Formula  Symmetry  Case  Functional  Remark  Result
gas-phase dissociation HfF4(NCMe) → HfF4 + MeCN  -  NCMe: acetonitrile  ωB97M-V//ωB97X-D3(BJ)  not checked against measurements  bond dissociation energy (BDE) at 0 K 0.82 eV
Ga(acac)3(s)  -  molecular crystal, SG P21/c, 4 f.u./primitive cell, hypothetical packing modeled on the Al analog  PBE0-D4//rev-vdW-DF2  the same calculation in rev-vdW-DF2 missed its lab check on differences between like compounds  vibrationless sublimation energy Δ_subE at 0 K 131.8 kJ mol⁻¹; molar enthalpy of sublimation at T = 298 K 126.7 kJ mol⁻¹; D4 dispersion contribution to the static sublimation energy 139.5 kJ mol⁻¹
interstitial H in amorphous In-Ga oxide (In:Ga = 1:1)  -  180-atom sample no. 7, Fermi level at the conduction band minimum, against ½H2  DD-PBE0  a learned potential made the glass; not checked against measurements; includes a lasting rearrangement of the glass  formation energy of the charge -1 defect at its most stable site as an OH group with two electrons trapped alongside -0.46 eV
fcc Cu(111) / one sheet of 2H-TaS2 / fcc Cu(111) junction  -  listed from the bottom up, matched at 12:7:12 surface cells, strained by up to 0.4%, each crystal's close-packed rows turned from the last one's by 11° then 11°, the two leads aligned, taking the sheet's zigzag rows  r²SCAN+rVV10  an idealized interface  interlayer spacing (between the 2H-TaS2 and the upper Cu) 2.20 Å; shortest S-Cu distance (between the 2H-TaS2 and the upper Cu) 2.27 Å; shortest Ta-Cu distance (between the 2H-TaS2 and the upper Cu) 3.75 Å
the reaction CHCHCHC* → CCHCHC* + H* on Al-terminated γ-TiAl(110)  -  -  RPBE//rev-vdW-DF2  not checked against measurements  reaction energy at infinite separation of the adsorbed species -0.25 eV
cluster of 2 Ru atoms on adsorbate-free Ge(100) in the p(2×2) buckled-dimer reconstruction  -  lowest-energy structure found, surface reactions included  HSE06+D3(BJ)//r²SCAN+rVV10  the same calculation in r2SCAN+rVV10 missed its lab check; an atom lies within the surface; includes the cost of raising sunken adatoms to the surface; it reacts with the surface, and a lower structure may well be missing; the program warned about an electronic state  island binding energy per atom with respect to well-separated adatoms (> 0 if bound) 0.43 eV
amorphous Ga-Zn-O with Ga:Zn = 1:5  -  Zn atom (neighbours O at 1.86, 1.88 and 1.92 Å; nearest metal Ga at 2.72 Å; 2.29 Å from the defect) at an O vacancy (charge +1; the missing O was bonded to 1 Ga and 3 Zn; nearest metals Ga at 1.8 Å, Zn at 2.3 Å, Zn at 2.3 Å, Zn at 2.4 Å and Zn at 3.5 Å)  HSE06 on r²SCAN geometries  a learned potential made the glass; this form is never the stable one in HSE06  s-projected atomic spin population (PAW sphere) 0.000 electrons; p-orbital spin population in the atom's PAW sphere 0.007 electrons; d-projected spin population within the atomic PAW sphere 0.009 electrons
Pd2Si  P-62m  Pd randomly substituted for Si, 37% of Si sites, equivalent to 12.2 per 100 total lattice sites  r²SCAN on PBEsol geometries  the lattice partly rebuilt itself on relaxing; a cell changed shape, which a film might not allow  N(E_F) 0.44 states/(eV atom)
the gas-phase reaction Ni(CO)3(NH3) → Ni(CO)2(NH3) + CO  -  -  a collision-limit estimate on ωB97M(2)//PBE0-D3(BJ)  not checked against measurements  log10(k∞,max/s⁻¹) at 200 °C 3.3; log10(k∞,max/s⁻¹) at 300 °C 5.9; log10(k∞,max/s⁻¹) at 400 °C 7.8
an isolated pair of neutral Pd and Sn atoms  -  lowest electronic state found, relative to the separate atoms  scalar-relativistic Hartree-Fock  not checked against measurements  interaction potential at an internuclear distance of 0.35 Å 8828.2 eV; interaction potential at an internuclear distance of 0.4 Å 6090.4 eV; interaction potential at an internuclear distance of 0.45 Å 4402.0 eV; interaction potential at an internuclear distance of 0.5 Å 3277.8 eV; interaction potential at an internuclear distance of 0.6 Å 1874.4 eV; interaction potential at an internuclear distance of 0.7 Å 1075.0 eV
Ta/N co-substituted anatase TiO2 with 2 Ta on the Ti sublattice and 2 N on the O sublattice per 8 f.u.  -  stress-free P2221 cell, most stable atomic arrangement found, axes from the ideal anatase lattice (a ≤ b), evaluated for a single domain at 0 K with strain clamped  DFT (LDA)  the same calculation in r2SCAN+rVV10 missed its lab check  lowest principal static dielectric constant 26.6; principal static dielectric constant ε_2 (ε_1 ≤ ε_2 ≤ ε_3) 54.6; max. principal static k-value 58.4
N2 on Si(111) terminated by one H atom per surface Si atom  -  molecularly adsorbed at 0.87 per nm²  r²SCAN+rVV10  not checked against measurements  adsorbate binding energy E_b (more negative = stronger binding) -0.06 eV
surface reaction MoF6* + Al* ⟶ MoF5* + AlF* on the Mo(111) slab  -  -  harmonic transition-state theory on r²SCAN+rVV10//rev-vdW-DF2  the same calculation in rev-vdW-DF2 missed its lab check on barriers; further bonds break past the saddle  log10 of the forward reaction rate per site in s⁻¹ at unit coverages and 200 °C 2.1; log10 of the forward reaction rate per site in s⁻¹ at unit coverages and 300 °C 3.7; log10 of the forward reaction rate per site in s⁻¹ at unit coverages and 400 °C 4.9; log10 of the backward rate constant in site⁻¹ s⁻¹ at 300 °C and unit coverages -16.9
Si0.5Ge0.5(100)-(2×1), with one H on each dimer atom  -  reaction PH3 → PH2* + H* (opening one of the surface's Si-Ge bonds), 1.22 nm² cell  HSE06-D3(BJ)//r²SCAN+rVV10  not checked against measurements; one random arrangement of the alloy  ΔE_rxn (separated reactants → adsorbed products) -0.34 eV
Al(110) surface carrying 4.4 adsorbed oxygen atoms per nm², with no termination before adsorption  -  in-plane supercell area: 0.90 nm2  r²SCAN+rVV10  a rebuilt layer, which a real surface needn't reach; from a provisional projection  average ICOHP per intact Al–Al back bond before the surface is modified, for a lifted surface Al that goes on to bind 1 added O -2.49 eV; avg. ICOHP, intact back bonds to Al (modified surface, lifted surface Al bonded to 1 added O) -1.60 eV
4H-SiC  P63mc  vacancy of Si next to interstitial H, 4H polytype, charge -2, C1 but nearly Cs symmetry, atom: the defect's H, with 1 C as neighbours  DFT (r2SCAN)  -  ω_E (stiffest axis, all other atoms clamped) 2854 cm⁻¹; Einstein-oscillator wavenumber ν̃_E for one atom vibrating along its second-stiffest axis in an otherwise rigid lattice 986 cm⁻¹; lowest principal Einstein frequency of the atom with the rest of the lattice held fixed 916 cm⁻¹